DFT (r2SCAN) run on Pt3Zn3Ga [R-3m] finished: states at the Fermi level per eV per atom of its element (Pt 5d) = 0.20, states at the Fermi level per eV per atom of its element (Zn 3d) = 0.005, states at the Fermi level per eV per atom of its element (Ga 4s) = 0.071, states at the Fermi level per eV per atom of its element (Ga 4p) = 0.33